DFT results

hybrid DFT (HSE06) gives monoclinic HfO2 (110) [P2_1/c] (film thickness 3.6 Å) a specific surface energy of 1.2 J/m2.

EAM (force field) gives tetragonal TiAu4 (100) [I4/m] (film thickness 12.9 Å) a specific surface energy of 1.2 J/m2.

DFT (r2SCAN) predicts that tetragonal Sr2Pd4P3 (100) [I-4m2] (film thickness 4.2 Å) has a specific surface energy of 1.2 J/m2.

MACE-MPA-0 (machine-learned potential) gives the (100) surface of Co4Ni [C2/m] (3.5 Å film) a specific surface energy of 2.5 J/m2.

MACE-MPA-0+D3(BJ) (machine-learned potential) gives the (010) surface of Cs2WO2F4 [C2/m] (12.3 Å film) a specific surface energy of 0.4 J/m2.

DFT (r2SCAN) gives monoclinic SrCa4Ag2 (001) [P2_1/m] (film thickness 8.2 Å) a specific surface energy of 0.5 J/m2.

MACE-MPA-0 (machine-learned potential) gives the (100) surface of Ti6CN2O3 [C2/m] (6.4 Å film) a specific surface energy of 1.2 J/m2.

N12 predicts that the (10-10) surface of YNi2CuGa4 [R-3m] (5.8 Å film) (remark: doubtful: it includes the strain energy of another functional's geometry) has a specific surface energy of 1.5 J/m2.

DFT (r2SCAN) predicts that hexagonal ZrCoZn (10-10) [P-62m] (film thickness 17.6 Å) has a specific surface energy of 2.0 J/m2.

hybrid DFT (HSE06) gives the (110) surface of Fe3Co2Ni3 [P4mm] (3.4 Å film) (remark: doubtful: it includes the strain energy of another functional's geometry) a specific surface energy of 1.7 J/m2.

DFT (r2SCAN) gives monoclinic PbSnS2 (010) [C2/m] (film thickness 12.3 Å) (remark: doubtful: the cells may differ in a second way, such as a distortion that only some of them made, so their differences needn't come from the stated change) a specific surface energy of 0.2 J/m2.

DFT-PBEsol predicts that monoclinic La2Ni3Si2 (001) [C2/m] (film thickness 17.8 Å) has a specific surface energy of 1.6 J/m2.

hybrid DFT (HSE06) gives monoclinic Ni7In3 (010) [C2/m] (film thickness 5.7 Å) (remark: doubtful: it includes the strain energy of another functional's geometry) a specific surface energy of 1.6 J/m2.

DFT (LDA) predicts that monoclinic Ca2Bi3 (100) [C2/m] (film thickness 12.0 Å) (remark: doubtful: it includes the strain energy of another functional's geometry) has a specific surface energy of 0.6 J/m2.

hybrid DFT (HSE06) predicts that hexagonal Pd6Ge2Sb (10-10) [P-62m] (film thickness 6.2 Å) (remark: doubtful: it includes the strain energy of another functional's geometry) has a specific surface energy of 1.3 J/m2.

MACE-MPA-0 (machine-learned potential) predicts that half-Heusler ScNiBi (110) (film thickness 4.4 Å) has a specific surface energy of 1.0 J/m2.